SrBeS₄ (#14) by PET-MAD-S 1.6 (machine-learned potential) (remark: doubtful: it relaxed to a cell whose proportions differ from the given one's by over 8%) → formation energy per atom -1.0 eV per atom
Bi2TeSe (P3m1) by rVV10 (remark: doubtful: it includes the strain energy of another functional's geometry) → formation energy per atom -0.2 eV per atom
YMnGe₂O₇ (#67) by PBE+U → formation energy per atom -2.6 eV per atom
C40 tungsten disilicide by LDA → formation energy per atom -0.4 eV per atom [measured: WSi2 (I4/mmm): formation enthalpy = -91.8 kJ/mol, or -0.317 eV/atom]
SnZnSSe (#156) by LDA → formation energy per atom -0.4 eV per atom
Ge₅Si₇ (#8) by GGA-PBE (remark: doubtful: it includes the strain energy of another functional's geometry) → formation energy per atom 0.0 eV per atom
Al2B3N2P3 (Cm) by LDA → formation energy per atom -0.5 eV per atom
indium monoselenide (#58) by MACE-MPA-0 (machine-learned potential) → formation energy per atom -0.5 eV per atom [measured: InSe (rhombohedral, R3m): formation enthalpy = -118 kJ/mol (298 K)]